Computed values

Calculations on orthorhombic ScAsTe (space group Pnma) with HSE yield a formation energy of -1.14 eV/atom.
Calculations on rhombohedral potassium rubidium tin sulfide KRbSn₂S₃ (space group R3̄m) with HSE yield a density of 3.045 g/cm³, a mean distance to the nearest neighbour of 2.812 Å, a lattice constant a of 7.502 Å, a lattice constant c of 15.38 Å and a mean distance from S to its 2 nearest neighbours of 2.516 Å.